orthorhombic BeSiN2 in Pna21 (-1.5% biaxial strain in the (010) plane, other dimensions held) was studied in PET-MAD-S 1.6 (machine-learned potential), where its energy relative to the unstrained cell equals 7.340 meV/atom and its mean in-plane stress, positive in tension equals -9.616 GPa.
kyanite (Al2SiO5) (+3% axial strain in the [010] direction) was studied in PET-OMat-S (machine-learned potential), where its energy relative to the unstrained cell equals 7.595 meV/atom and its uniaxial stress, positive in tension equals 8.370 GPa.
Ag2Te2Se in C2/m ((001) in-plane biaxial strain of -3%) was studied in r2SCAN meta-GGA (remark: doubtful), where its energy relative to the unstrained cell equals 7.352 meV/atom.
Within Tersoff (force field), C3Si in Pmma (biaxially strained by +4.5% in the (001) plane, cell otherwise fixed) (remark: doubtful: it relaxed to a cell whose proportions differ from the given one's by over 8%) is found to have an energy relative to the unstrained cell of 216.8 meV/atom and a mean in-plane stress, positive in tension of 51.50 GPa.
Within SevenNet-l3i5 (machine-learned potential), TiMn2Fe5 in I4/mmm (-3% biaxial strain in the (001) plane) is found to have an energy relative to the unstrained cell of 19.77 meV/atom and a mean in-plane stress, positive in tension of -11.01 GPa.
Within r2SCAN meta-GGA, GeSi2 in P-3m1 ((0001) in-plane biaxial strain of +2.4%) is found to have an energy relative to the unstrained cell of 15.82 meV/atom and a mean in-plane stress, positive in tension of 4.951 GPa.
L10 AuCu in P4/mmm (-4.5% biaxial strain in the (100) plane) was studied in optB88-vdW (remark: doubtful), where its energy relative to the unstrained cell equals 12.97 meV/atom.
TlSe-type GaInSe2 in I4/mcm (+0.8% axial strain in the [110] direction) was studied in BEEF-vdW, where its energy relative to the unstrained cell equals 0.128 meV/atom and its uniaxial stress, positive in tension equals 0.227 GPa.
Within rev-vdW-DF2, Sn3Hf2S2Se8 in P3m1 (biaxially strained by +4.5% in the (0001) plane, cell otherwise fixed) (remark: doubtful: two programs disagree under rev-vdW-DF2) is found to have an energy relative to the unstrained cell of 38.86 meV/atom.
Within rMS-RPBEl, La2CoNiCu2Si4 in P4mm (+3% biaxial strain in the (110) plane) is found to have an energy relative to the unstrained cell of 15.84 meV/atom and a mean in-plane stress, positive in tension of 5.296 GPa.
Within EAM (force field), Fe2PtNi9 in Cmmm (+1.5% uniaxial strain along [001]) is found to have an energy relative to the unstrained cell of 0.870 meV/atom and a uniaxial stress, positive in tension of 1.717 GPa.
Ag3Ca4Ge in R-3m (-0.8% axial strain in the [11-20] direction) was studied in SevenNet-l3i5 (machine-learned potential), where its energy relative to the unstrained cell equals 0.254 meV/atom and its uniaxial stress, positive in tension equals -0.400 GPa.
Eu2H3Cl in P-3m1 ((0001) in-plane biaxial strain of +0.8%) was studied in HSE06 hybrid DFT (remark: doubtful: the result may have an error that comes from the set-up or the analysis), where its energy relative to the unstrained cell equals -0.188 meV/atom.
Within PET-OMAD-S (machine-learned potential), a two-dimensional crystal of ReWSeS3 (uniaxial ε = -2% along the shortest lattice translation) is found to have an energy relative to the unstrained cell of 3.857 meV/atom and a uniaxial stress, positive in tension of -2.194 N/m.
Within r2SCAN meta-GGA, post-perovskite magnesium metagermanate in Cmcm ((001) in-plane biaxial strain of +1%) is found to have an energy relative to the unstrained cell of 2.192 meV/atom and a mean in-plane stress, positive in tension of 4.302 GPa.
Within PET-OMat-S (machine-learned potential), AgY4Mg3 in P4/mmm ((110) in-plane biaxial strain of -1.5%) is found to have an energy relative to the unstrained cell of 3.612 meV/atom and a mean in-plane stress, positive in tension of -1.500 GPa.
γ-lithium phosphate ((010) in-plane biaxial strain of +3%) was studied in r2SCAN+D3(BJ)-ATM, where its energy relative to the unstrained cell equals 6.514 meV/atom and its mean in-plane stress, positive in tension equals 3.603 GPa.
Within DFT (PBEsol), Ti2ZrPb3O9 in Pm (+0.8% axial strain in the [001] direction) is found to have an energy relative to the unstrained cell of 0.345 meV/atom and a uniaxial stress, positive in tension of 1.185 GPa.
Co7Ti in Fm-3m (biaxially strained by -2.25% in the (001) plane, cell otherwise fixed) was studied in DFT-LDA (remark: doubtful), where its energy relative to the unstrained cell equals 17.82 meV/atom and its mean in-plane stress, positive in tension equals -10.66 GPa.
Pd2Sn3 in P63/mmc (-1.5% biaxial strain in the (10-10) plane) was studied in SevenNet-l3i5 (machine-learned potential), where its energy relative to the unstrained cell equals 2.161 meV/atom and its mean in-plane stress, positive in tension equals -1.024 GPa.
coesite (silica) in C2/c ((100) in-plane biaxial strain of -2%) was studied in non-SCC DFTB (tight binding), where its energy relative to the unstrained cell equals 4.852 meV/atom and its mean in-plane stress, positive in tension equals -3.581 GPa.
Within MACE-MPA-0 (machine-learned potential), IrFeYSi2 in I-4m2 (biaxially strained by +2% in the (001) plane, cell otherwise fixed) is found to have an energy relative to the unstrained cell of 13.32 meV/atom and a mean in-plane stress, positive in tension of 6.335 GPa.
Ba4SnGeBi4 in Cm ((010) in-plane biaxial strain of -1.2%) was studied in PET-OMat-S (machine-learned potential), where its energy relative to the unstrained cell equals 1.577 meV/atom and its mean in-plane stress, positive in tension equals -0.544 GPa.
Within r2SCAN meta-GGA, Sr3GeO in Pnma (ε = +2.4% along [010], all other strain components zero) is found to have an energy relative to the unstrained cell of 4.173 meV/atom and a uniaxial stress, positive in tension of 2.169 GPa.
Within r2SCAN+SOC, AlPt7 in Fm-3m (+3% axial strain in the [111] direction) is found to have an energy relative to the unstrained cell of 9.853 meV/atom and a uniaxial stress, positive in tension of 6.828 GPa.
ZnHgSe2 in Cm (+0.75% axial strain in the [11-20] direction) was studied in PET-MAD-S 1.6 (machine-learned potential), where its energy relative to the unstrained cell equals 0.214 meV/atom and its uniaxial stress, positive in tension equals 0.358 GPa.
ZrS2I2 in P-1 ((001) in-plane biaxial strain of +1%) was studied in rev-vdW-DF2, where its energy relative to the unstrained cell equals 1.062 meV/atom and its mean in-plane stress, positive in tension equals 0.600 GPa.
Within MACE-MPA-0+D3(BJ) (machine-learned potential), PbZrMg2O6 in R3 ((0001) in-plane biaxial strain of +3%) is found to have an energy relative to the unstrained cell of 18.95 meV/atom and a mean in-plane stress, positive in tension of 8.222 GPa.
Within DFT (PBEsol), SbGa3Se4Te2 in Cm (+1.6% uniaxial strain along [100], other dimensions held) is found to have an energy relative to the unstrained cell of 1.049 meV/atom and a uniaxial stress, positive in tension of 0.818 GPa.
Within DFT (PBEsol), a two-dimensional crystal of zirconium silicon telluride (ZrSiTe) (+3% uniaxial strain along the shortest lattice vector, other dimensions fixed) (remark: doubtful) is found to have an energy relative to the unstrained cell of 10.29 meV/atom.
ScBr2I in C2/m ((001) in-plane biaxial strain of -1.2%) was studied in PET-MAD-S 1.6+D3(BJ) (machine-learned potential), where its energy relative to the unstrained cell equals 1.474 meV/atom and its mean in-plane stress, positive in tension equals -0.614 GPa.
SiN2 in Pa-3 (-2.4% biaxial strain in the (001) plane) was studied in r2SCAN meta-GGA, where its energy relative to the unstrained cell equals 25.16 meV/atom and its mean in-plane stress, positive in tension equals -23.71 GPa.